Relaxed structures from a DFT study of CH2CHNH2 adsorbed on Al-terminated NiAl(100)

They can include metastable forms and reference structures, such as a clean host or a free molecule. Learned potentials proposed many of the starting structures, and made any amorphous part.

A slab (Al48C2H5NNi36), relaxed in rev-vdW-DF2 with the first 48 atoms held:
92
Lattice="10.3862 0 0 -3.9947 9.5872 0 0 0 25" pbc="T T F"
Al 1.997 0.4 6
Al 5.992 1.198 6
Al -0.399 1.997 6
Al 3.595 2.796 6
Al 7.59 3.595 6
Al 1.198 4.394 6
Al 5.193 5.193 6
Al -1.198 5.992 6
Al 2.796 6.791 6
Al 6.791 7.59 6
Al 0.399 8.389 6
Al 4.394 9.188 6
Ni 0 0 7.44
Ni 3.995 0.799 7.44
Ni 7.989 1.598 7.44
Ni 1.598 2.397 7.44
Ni 5.593 3.196 7.44
Ni -0.799 3.995 7.44
Ni 3.196 4.794 7.44
Ni 7.19 5.593 7.44
Ni 0.799 6.392 7.44
Ni 4.794 7.19 7.44
Ni -1.598 7.989 7.44
Ni 2.397 8.788 7.44
Al 1.997 0.4 8.881
Al 5.992 1.198 8.881
Al -0.399 1.997 8.881
Al 3.595 2.796 8.881
Al 7.59 3.595 8.881
Al 1.198 4.394 8.881
Al 5.193 5.193 8.881
Al -1.198 5.992 8.881
Al 2.796 6.791 8.881
Al 6.791 7.59 8.881
Al 0.399 8.389 8.881
Al 4.394 9.188 8.881
Ni 0 0 10.321
Ni 3.995 0.799 10.321
Ni 7.989 1.598 10.321
Ni 1.598 2.397 10.321
Ni 5.593 3.196 10.321
Ni -0.799 3.995 10.321
Ni 3.196 4.794 10.321
Ni 7.19 5.593 10.321
Ni 0.799 6.392 10.321
Ni 4.794 7.19 10.321
Ni -1.598 7.989 10.321
Ni 2.397 8.788 10.321
Al 1.981 0.41 11.749
Al 6.809 7.598 11.746
Al 6 1.191 11.768
Al -0.4 2.008 11.777
Al 3.581 2.806 11.769
Al 7.586 3.586 11.764
Al 1.207 4.426 11.801
Al 5.188 5.169 11.771
Al -1.17 6 11.76
Al 2.797 6.772 11.797
Al 0.404 8.381 11.766
Al 4.368 9.176 11.767
Ni 7.223 5.612 13.148
Ni 3.998 0.788 13.172
Ni -0.815 4.011 13.219
Ni 4.855 7.151 13.198
Ni -1.562 7.995 13.246
Ni 6.335 9.573 13.182
Ni 7.979 1.592 13.273
Ni 1.58 2.462 13.306
Ni 5.569 3.143 13.254
Ni 0.792 6.483 13.34
Ni 2.341 8.784 13.281
Ni 3.236 4.743 13.36
Al 1.921 0.398 14.496
Al -0.427 1.994 14.624
Al 7.577 3.635 14.6
Al 1.164 4.455 14.642
Al 5.281 5.183 14.618
Al -1.227 5.988 14.614
Al 2.863 6.795 14.613
Al 6.821 7.591 14.601
Al 4.396 9.135 14.601
Al 6.048 1.192 14.674
Al 3.598 2.695 14.651
Al 0.342 8.469 14.774
C 5.192 1.086 16.527
N 4.127 2.188 16.548
C 0.57 9.267 16.641
H 4.554 3.028 16.964
H 3.348 1.923 17.169
H 1.284 8.626 17.187
H -0.358 9.27 17.248
H 5.864 1.288 17.378

A slab (Al48C2H5NNi36), relaxed in rev-vdW-DF2 with the first 48 atoms held:
92
Lattice="10.3862 0 0 -3.9947 9.5872 0 0 0 25" pbc="T T F"
Al 1.997 0.4 6
Al 5.992 1.198 6
Al -0.399 1.997 6
Al 3.595 2.796 6
Al 7.59 3.595 6
Al 1.198 4.394 6
Al 5.193 5.193 6
Al -1.198 5.992 6
Al 2.796 6.791 6
Al 6.791 7.59 6
Al 0.399 8.389 6
Al 4.394 9.188 6
Ni 0 0 7.44
Ni 3.995 0.799 7.44
Ni 7.989 1.598 7.44
Ni 1.598 2.397 7.44
Ni 5.593 3.196 7.44
Ni -0.799 3.995 7.44
Ni 3.196 4.794 7.44
Ni 7.19 5.593 7.44
Ni 0.799 6.392 7.44
Ni 4.794 7.19 7.44
Ni -1.598 7.989 7.44
Ni 2.397 8.788 7.44
Al 1.997 0.4 8.881
Al 5.992 1.198 8.881
Al -0.399 1.997 8.881
Al 3.595 2.796 8.881
Al 7.59 3.595 8.881
Al 1.198 4.394 8.881
Al 5.193 5.193 8.881
Al -1.198 5.992 8.881
Al 2.796 6.791 8.881
Al 6.791 7.59 8.881
Al 0.399 8.389 8.881
Al 4.394 9.188 8.881
Ni 0 0 10.321
Ni 3.995 0.799 10.321
Ni 7.989 1.598 10.321
Ni 1.598 2.397 10.321
Ni 5.593 3.196 10.321
Ni -0.799 3.995 10.321
Ni 3.196 4.794 10.321
Ni 7.19 5.593 10.321
Ni 0.799 6.392 10.321
Ni 4.794 7.19 10.321
Ni -1.598 7.989 10.321
Ni 2.397 8.788 10.321
Al 1.972 0.409 11.72
Al 3.594 2.804 11.742
Al -1.178 5.974 11.742
Al 5.997 1.169 11.761
Al -0.408 1.974 11.786
Al 7.601 3.594 11.756
Al 1.211 4.436 11.781
Al 5.204 5.219 11.77
Al 2.816 6.81 11.821
Al 6.755 7.595 11.775
Al 0.419 8.384 11.765
Al 4.365 9.158 11.813
Ni 5.59 3.183 13.117
Ni -1.61 7.974 13.089
Ni 3.974 0.782 13.188
Ni 7.953 1.578 13.233
Ni 1.613 2.461 13.182
Ni -0.791 3.973 13.245
Ni 3.272 4.79 13.249
Ni 7.235 5.628 13.233
Ni 0.795 6.468 13.345
Ni 4.876 7.163 13.411
Ni 2.27 8.792 13.41
Ni 6.333 9.535 13.352
Al 1.977 0.471 14.437
Al 5.93 1.258 14.63
Al -0.406 2.017 14.629
Al 3.629 2.783 14.604
Al 7.545 3.564 14.578
Al 1.248 4.392 14.617
Al 5.283 5.121 14.646
Al -1.167 5.923 14.565
Al 2.815 6.759 14.655
Al 6.934 7.62 14.75
Al 0.195 8.432 14.739
Al 4.323 9.194 14.652
N -1.622 6.199 16.492
C -2.234 7.579 16.497
C -1.036 8.55 16.456
H 2.575 0.006 16.588
H 8.062 5.487 16.742
H -0.843 6.12 17.163
H -2.808 7.706 17.432
H -0.412 8.432 17.37
